First-principles data

## MnCo2Ge (Fm-3m), Al substituting for Mn, 1 in 8
DFT-PBEsol results
mean density of states in a window of roughly ±0.4 eV centred on EF: 0.401 states/eV per atom
cell spin magnetic moment: 36 μ_B
largest atomic spin magnetic moment: 3.009 μ_B

## Ta3V3SiGe2 (P-62m, no. 189)
PBEsol+SOC results
mean density of states in a window of roughly ±0.4 eV centred on EF: 0.799 states/eV per atom
largest atomic spin magnetic moment: 0.814 μ_B
magnitude of the largest atomic orbital magnetic moment: 0.016 μ_B

## CoIn6 (P4/mmm, no. 123)
DFT-r2SCAN results
mean density of states in a window of roughly ±0.4 eV centred on EF: 0.580 states/eV per atom

## La6IrNi (P-1)
DFT-PBEsol results
mean density of states in a window of roughly ±0.4 eV centred on EF: 1.306 states/eV per atom

## 2H-tantalum(IV) sulfide, Bi_Ta, 25% Bi
HSE06+D3(BJ) results
mean density of states in a window of roughly ±0.4 eV centred on EF: 0.517 states/eV per atom

## Pt3Au (Pm-3m), Co substituting for Au, 1 in 8
DFT-r2SCAN results
mean density of states in a window of roughly ±0.4 eV centred on EF: 0.957 states/eV per atom
near-EF spin polarization: -5.60 %
cell spin magnetic moment: 3.136 μ_B
largest atomic spin magnetic moment: 2.356 μ_B

## Mn2CoSb (F-43m, no. 216), neutral Co_Mn (next to 4 Mn and 4 Sb), 32-atom cell
DFT (LDA) results
mean density of states in a window of roughly ±0.4 eV centred on EF: 0.811 states/eV per atom
near-EF spin polarization: 54.68 %
largest atomic spin magnetic moment: 2.978 μ_B

## La5Ga2Sn (I4/mcm, no. 140)
MS0 results
mean density of states in a window of roughly ±0.4 eV centred on EF: 1.050 states/eV per atom

## Zr4TiZn (Cmmm)
DFT-r2SCAN results
mean density of states in a window of roughly ±0.4 eV centred on EF: 1.232 states/eV per atom

## Ru2Co3 (P3m1, no. 156), Ni_Ru (site 4 of 4), 8.33% Ni
DFT-PBEsol results
mean density of states in a window of roughly ±0.4 eV centred on EF: 1.098 states/eV per atom
near-EF spin polarization: -14.94 %
cell spin magnetic moment: 24.47 μ_B
largest atomic spin magnetic moment: 1.672 μ_B

## YTi2Rh2 (I4/mmm, no. 139)
DFT-HSE06 results
mean density of states in a window of roughly ±0.4 eV centred on EF: 0.732 states/eV per atom

## BaCu (R-3m, no. 166)
DFT (LDA) results
mean density of states in a window of roughly ±0.4 eV centred on EF: 0.777 states/eV per atom

## fcc metallic rhodium, vanadium at a substitutional site, 6.25% V
DFT-HSE06 results
mean density of states in a window of roughly ±0.4 eV centred on EF: 0.893 states/eV per atom

## Fe2Al3Si (Fd-3m, no. 227), Sb_Fe, 1 in 8
DFT-r2SCAN results
remark: doubtful: the average over energy may be far from the value at the Fermi level itself, and can even change the other way
mean density of states in a window of roughly ±0.4 eV centred on EF: 0.430 states/eV per atom

## Ta6RhPt5 (Immm, no. 71)
r²SCAN+SOC results
mean density of states in a window of roughly ±0.4 eV centred on EF: 0.544 states/eV per atom

## Hf4S7Te (Pm, no. 6), Sb_Te, 1 in 4
rVV10 results
mean density of states in a window of roughly ±0.4 eV centred on EF: 0.161 states/eV per atom